First-principles data

Task: estimate the ωB97M-V/SMD//B3LYP-D4 with no outer waters result for aqueous [Ir(C2H3O2)(H2O)5]²⁺ (octahedral, singlet, ligand bound by 1 carboxyl O; ligand, in any protonation state: acetate).
Answer: q_IAO(Ir) 1.38 e, ligand IAO charge, acetate -0.51 e, average intrinsic atomic orbital (IAO) charge per coordinated water molecule 0.23 e and q_IAO(most positive H) 0.455 e